Within RPBE, LiNbO<sub>3</sub> [Cmcm] is found to have a ΔE relative to R3c of 55.64 meV/atom.

Within r2SCAN, LiTaO<sub>3</sub> [P4/mbm] is found to have a ΔE relative to R3c of 109.0 meV/atom.

cubic perovskite BiFeO<sub>3</sub> was studied in PET-OMat-S (machine-learned potential), where its ΔE relative to R3c equals 216.3 meV/atom.

Within LDA (VWN), orthorhombic perovskite ZnGeO<sub>3</sub> (remark: doubtful: it includes the strain energy of another functional's geometry) is found to have a ΔE relative to R3c of 19.46 meV/atom.

Within r2SCAN, cubic perovskite NaNbO<sub>3</sub> (remark: doubtful: it includes the strain energy of another functional's geometry) is found to have a ΔE relative to R3c of 35.68 meV/atom.

BiScO3 [Pm-3m] was studied in LAK (remark: doubtful: it includes the strain energy of another functional's geometry), where its ΔE relative to R3c equals 341.3 meV/atom.

TiRuO<sub>3</sub> [Cc] was studied in LDA (remark: doubtful: it includes the strain energy of another functional's geometry), where its ΔE relative to R3c equals -0.840 meV/atom.